Simulation summary

crystal  symmetry  system  theory  result
In4P2AsSb  R3m, rhombohedral  -  r2SCAN+D4  atomic volume 28.4 A^3/atom
Cd3HgS2Se2  R3m  -  HSE06 hybrid DFT  heat of formation -0.65 eV per atom
MgIn2GeN4  I-42m, tetragonal  -  r2SCAN meta-GGA  theoretical E_g 1.24 eV
Hf6C2O  P-31m, trigonal  -  MACE-MPA-0 (machine-learned potential)  heat of formation -1.09 eV per atom
inverse Heusler Mn2RuSn  F-43m, cubic  -1.5% biaxial strain in the (111) plane  PBEsol+DMFT  largest persistent d-electron local moment in the paramagnet 3.601 μ_B; maximum equal-time d-shell moment 3.754 μ_B
CdGeN2  I-4m2  -  HSE06 hybrid DFT  theoretical E_g 0.84 eV
Al2CS  I-42d  -  PET-OMAD-S (machine-learned potential)  atomic volume 15.2 A^3/atom
Ga3AlBP5  R3m  -0.75% uniaxial strain along [11-20]  PET-MAD-S 1.6+D3(BJ) (machine-learned potential)  total energy per atom referenced to zero strain 0.491 meV per atom; σ (uniaxial, tension positive) -1.138 GPa
Rh3Co2  I4/mmm  -  r2SCAN meta-GGA  net magnetization 1.39 μB per atom
CuSi2P3  Imm2, orthorhombic  -  DFT (PBEsol)  atomic volume 17.7 A^3/atom
Nb2O2IBr3  P1, triclinic  -  r2SCAN+D3(BJ)  atomic volume 24.0 A^3/atom
IrN2  P2_1/c, monoclinic  +1.2% biaxial strain in the (010) plane  HISS  atomic volume 9.0 A^3/atom